Computed values

When Mg₅Sc₃(100) surface (I4/mmm) (10.0 Å film) is calculated with DFT-r2SCAN, the nearest-neighbor distance averaged over all atoms is 3.071 Å, the film thickness measured between the outermost atomic centers is 8.362 Å and the closest atom–atom distance is 3.051 Å.
We ran DFT-r2SCAN on a Cᵢ⁰ center in Sc₃Se (P1) (32-atom cell) and found that its maximum atomic displacement in the host lattice is 0.362 Å.
When a neutral Sn interstitial in Sn3Ge3Si8 (P1) (42-atom cell) is calculated with SG4, the electronic density of states near the Fermi level (within about 0.4 eV) is 0.145 states/eV per atom.
We ran HISS on the (101) surface of Ti4Ru5Sn (P4/mmm) (9.0 Å film) (remark: doubtful: it includes the strain energy of another functional's geometry) and found that its specific surface energy is 3.12 J m⁻².
When Ba₂O₆OsY (Fm3̄m) is calculated with DFT-PBEsol (remark: not the ground state), the net magnetization is 0.26 μB/atom.
We ran DFT-HSE06 on Mo₂Pt₅Rh₂(100) surface (C2/m) (16.5 Å film) and found that its work function Φ is 5.01 eV.
When the (0001) surface of Ir (P63/mmc) (6.6 Å film) is calculated with DFT-HSE06, the work function Φ is 5.76 eV. As measured, Ir (fcc, Fm-3m) has a work function of 5.27 eV (298 K).
We ran DFT-r2SCAN on Nb₂VW (P4/mmm) (remark: not the ground state; doubtful) and found that its electronic density of states near the Fermi level (within about 0.4 eV) is 1.209 states/eV per atom.
We ran DFT-r2SCAN on CoLaSb₂(100) surface (P4/nmm) (8.7 Å film) and found that its nearest-neighbor distance averaged over all atoms is 2.713 Å, its film thickness measured between the outermost atomic centers is 7.138 Å and its closest atom–atom distance is 2.472 Å.
We ran DFT-r2SCAN on Au₃CuPd₂ (C2/m) and found that its electronic density of states near the Fermi level (within about 0.4 eV) is 0.409 states/eV per atom.
When C₂HfTa₂ (Immm) is calculated with vdW-DF3-opt1 (remark: doubtful: it includes the strain energy of another functional's geometry), the heat of formation is -0.75 eV atom⁻¹.
We ran DFT (LDA) on Hf₂Ru(110) surface (P4/mmm) (4.5 Å film) and found that its electronic density of states near the Fermi level (within about 0.2 eV) is 0.968 states/eV per atom.
We ran GFN1-xTB (tight binding) on AsGa₃InP₃ (Pm) and found that its Debye temperature derived from elastic moduli is 323.2 K.
When LuTaO4 (P21/c) is calculated with optB88-vdW, the calculated largest energy gap near the Fermi level is 3.772 eV and the calculated E_LUMO − E_HOMO is 3.772 eV.
We ran DFT-PBEsol on C₄Ti₂V₃ (C2/m) and found that its lattice parameter a is 9.722 Å, its unit-cell parameter b is 2.937 Å and its cell length c is 7.217 Å.
When the (100) surface of Ba4PBiO (I4mm) (7.7 Å film) is calculated with r²SCAN+rVV10 (remark: doubtful: it includes the strain energy of another functional's geometry), the specific surface energy is 0.71 J m⁻².
We ran DFT-r2SCAN on Cd₂Cu₄Se₇Si₂Te (Cm) and found that its density is 5.372 g/cm^3, its nearest-neighbor distance averaged over all atoms is 2.385 Å, its lattice parameter a is 11.46 Å, its unit-cell parameter b is 8.148 Å, its cell length c is 8.049 Å and its cell angle beta (conventional cell) is 90.04 degrees.
We ran DFT-r2SCAN on a Lu(Pt) center in 1T-PtSe₂ (P3̄m1) (1 in 9) (remark: doubtful: it includes the strain energy of another functional's geometry) and found that its substitutional energy is -2.72 eV.
We ran HSEsol on a Cr(Pt) center in fluorite-type Al₂Pt (Fm3̄m) (1 in 8) and found that its electronic density of states near the Fermi level (within about 0.4 eV) is 0.357 states/eV per atom, its spin polarization near E_F is -4.73 %, its total magnetization of the cell is 5.185 Bohr magnetons and its largest atomic spin magnetic moment is 4.028 Bohr magnetons.
When Hf₅NiRu₄(101) surface (P4/mmm) (12.5 Å film) is calculated with WC, the work function Φ is 3.22 eV.
We ran DFT-r2SCAN on the (0001) surface of Co3Zn2Ge2 (R-3m) (6.4 Å film) and found that its specific surface energy is 1.49 J m⁻².
We ran DFT-HSE06 on LaO₆Sr₂Ta (C2/m) and found that its average bond length from Sr to its 5 closest atoms is 2.568 Å.
We ran PET-OMat-S (machine-learned potential) on a Bi(S) center (site 2 of 10) in AgInS₅Zn₃ (P1) (1 in 20) and found that its substitutional energy is 3.13 eV.
When Al₅LiS₄Se₄ (P4̄2m) is calculated with DFT-r2SCAN, the directionally averaged hole effective mass (harmonic mean) is 1.427 m_e.